compound & symmetry & method & volume [Å³ per atom] \\
\hline
La$_{6}$O$_{12}$Sn & P$\bar{1}$, triclinic & DFT (r2SCAN) & 16.3 \\
RaFeCm$_{2}$S$_{5}$ & I4cm, tetragonal & DFT (r2SCAN) & 23.2 \\
BaBiO$_{8}$P$_{2}$ & P$\bar{3}$, trigonal & DFT (r2SCAN) & 14.7 \\
CoGa$_{2}$La$_{2}$ & P$\bar{1}$, triclinic & DFT (r2SCAN) & 23.9 \\
Ba4AgSbI2 & P2/m & r²SCAN+rVV10 & 43.4 \\
black sodalite (Al$_{3}$Na$_{4}$O$_{12}$Si$_{3}$) & - & DFT (r2SCAN) & 15.8 \\
La2AlGe & Amm2 & DFT (r2SCAN) & 28.1 \\
RbLiBiF6 & P-31c & DFT (r2SCAN) & 18.1 \\